Q: What does HSE06+D3(BJ) give for Zr3Te5Se (R3)?
A: The formation energy is -1.13 eV per atom.

Q: What does GGA-PBEsol give for VSi (#62)?
A: The formation energy is -0.48 eV per atom.

Task: estimate the LDA result for MoTi3CN3 (#25) (remark: doubtful: it includes the strain energy of another functional's geometry).
Answer: formation energy -1.74 eV per atom

Q: What does GGA-PBEsol give for BiHgLiF6 (#143)?
A: The formation energy is -2.20 eV per atom.

Task: estimate the optB88-vdW result for ZrNbAs (I4/mmm).
Answer: formation energy -0.82 eV per atom

Q: What does HSE give for InCuTe2 (#160)?
A: The formation energy is -0.37 eV per atom.
Experiment gives InCuTe2 (I-42d) a formation enthalpy of -107.1 kJ/mol.

Task: estimate the HSE result for MnCs2Cl5Br (#107).
Answer: formation energy -1.52 eV per atom

Q: What does PBEsol+SOC give for BiSc2Se (#166) (remark: doubtful: it includes the strain energy of another functional's geometry)?
A: The formation energy is -1.15 eV per atom.

Task: estimate the HSE result for Ag3Na2F4Br (#8).
Answer: formation energy -1.57 eV per atom

Q: What does LDA give for WHf3O8 (P-6m2) (remark: doubtful: it includes the strain energy of another functional's geometry)?
A: The formation energy is -2.86 eV per atom.

Task: estimate the PET-OMat-S (machine-learned potential) result for VW3C2N2 (#166).
Answer: formation energy -0.08 eV per atom

Task: estimate the PBEsol+D3(BJ) result for Ga2Cd3MgCa6 (#107) (remark: doubtful: it includes the strain energy of another functional's geometry).
Answer: formation energy -0.35 eV per atom

Q: What does r²SCAN give for PdPtMg2 (#65)?
A: The formation energy is -0.83 eV per atom.

Q: What does HSE give for In5N2As2Sb (#160) (remark: doubtful: it includes the strain energy of another functional's geometry)?
A: The formation energy is 0.14 eV per atom.

Q: What does r²SCAN give for BiHgRbBrCl5 (#1)?
A: The formation energy is -1.27 eV per atom.

Task: estimate the GGA-PBEsol result for CuNiLuLa (#38).
Answer: formation energy -0.26 eV per atom